First-principles data

Formula	Space group	System	Method	Total magnetic moment per atom [μB/atom]
Pr3InO	Pm-3m	-	PBEsol	1.43
Nd2O2Se	P-3m1	-2% biaxial strain in the (0001) plane	PBE	1.20